Computed values

We ran r2SCAN+rVV10 on BaSr2SnSe4 (R-3m, No. 166) and found that its magnetic moment per atom is 0.00 Bohr magnetons per atom.
When FeTi3O8 (Cmmm, No. 65) is calculated with r2SCAN+U, the maximum local magnetic moment is 3.38 μB, the magnetization is 0.00 T and the E(lowest non-FM order) − E(FM) is -24.7 meV per magnetic atom.
We ran r2SCAN meta-GGA on NaCrTe2 (R-3m, No. 166) and found that its density is 5.19 g/cm³, its energy relative to the most stable decomposition products is 12 meV atom⁻¹ and its E_coh is 3.03 eV per atom.
We ran r2SCAN+rVV10 on Na2CaAs (P4/nmm) and found that its ΔE_f is -0.68 eV per atom.
We ran HSEsol on Zn3Al2Te6 (P31m, No. 157) and found that its computed E_gap is 2.44 eV.
When NaNbO2 (P63/mmc, No. 194) is calculated with r2SCANh, the computed E_gap is 2.29 eV.
When Mg3Ni2Al2O8 (C2/m) is calculated with r2SCAN+U, the maximum local magnetic moment is 1.64 μB, the magnetization is 0.00 T and the E(lowest non-FM order) − E(FM) is -133 meV per magnetic atom.
When Y4Hf3O12 (P-1, No. 2) is calculated with DFT (PBE), the ΔE_f is -3.55 eV per atom.
We ran r2SCAN meta-GGA on CsZn2AlTe4 (Ama2, No. 40) and found that its atomic volume is 36.1 A^3/atom.
We ran r2SCAN+rVV10 on MnOF (P21/c, No. 14) and found that its computed E_g (direct) is 1.24 eV.
We ran r2SCAN+rVV10 on NaMn2AsTe (I41md, No. 109) and found that its density is 4.56 g/cm³, its energy relative to the most stable decomposition products is 36 meV atom⁻¹ and its E_coh is 3.36 eV per atom.
When Zr3Ir3PbBi2 (Imm2, No. 44) is calculated with r2SCAN meta-GGA, the incompressibility is 143 GPa.